DFT results

formula  space group  method  remark  E_form [eV per atom]
Sr2YFeO6  Fm-3m  LAK  not the ground state  -2.8
KPH2  Imm2  PET-MAD-S 1.6 (machine-learned potential)  -  -0.3
RbAgGaF5  Pmmm  r2SCAN+D4  -  -2.5
CaGa2Se2Te2  Cccm  r2SCAN  -  -1.0
La3NAs2  Immm  r2SCAN+SOC  -  -1.6
TaNi2As2  P-3m1  PET-OMat-S (machine-learned potential)  -  -0.2
CaPtAgGe2  I-4m2  PBEsol  -  -0.5
ordered Mg0.6Zn0.4O  Immm  r2SCAN  -  -2.4
Au2PdZn  P4/mmm  SOGGA  -  -0.2
LaScSe2  R-3m  PET-MAD-S 1.6 (machine-learned potential)  -  -2.0
CsRbOsO4  I-4  LDA  doubtful: it includes the strain energy of another functional's geometry  -1.5
Y2Rh2PbSi  Imma  PBEsol  -  -0.8
Rb2IBrF2  Cmcm  AM05  doubtful: it includes the strain energy of another functional's geometry  -1.8
ordered Ba2Sb0.25P0.75  Amm2  r2SCAN  -  -1.0
Cu2HgSnS2Te2  C2  PBEsol  -  -0.2
CaMgAgAuCd  C2221  HSE06  -  -0.4
Ti2Sn  I4/mmm  PET-OMat-S (machine-learned potential)  -  -0.3
Fr2MnI5Cl  I4mm  HSE06  -  -1.1
HfSiC2  Pmc21  SevenNet-0 (machine-learned potential)  -  -0.3
Mg2ScWS6  R3  WC  doubtful: it includes the strain energy of another functional's geometry  -1.1
Ca2IrNi  R3m  MACE-MPA-0 (machine-learned potential)  doubtful: it includes the strain energy of another functional's geometry  -0.3
V2Pd5Pt  I4/mmm  rev-vdW-DF2  doubtful: it includes the strain energy of another functional's geometry  -0.3
BaCdIn3  I-4m2  PBEsol  -  -0.4
C3GeSi10  R3m  LDA  doubtful: it includes the strain energy of another functional's geometry  0.4
CaCdO2  R-3m  LDA  -  -2.2
Pt2AlGe  Pmc21  HSE06  -  -0.9
Hf3S2  I4/mmm  r2SCAN  doubtful: it includes the strain energy of another functional's geometry  -1.3
Pt6AgSb  Fm-3m  PET-OMat-S (machine-learned potential)  -  -0.1
WGeSi  P-62m  PET-OMat-S (machine-learned potential)  -  0.3
SrSc2TiO6  P-3m1  PBEsol  -  -3.1
FeAu3  I4/mmm  SevenNet-l3i5 (machine-learned potential)  -  0.1
YAuNiGe2  I-4m2  OFR2  doubtful: it includes the strain energy of another functional's geometry  -0.6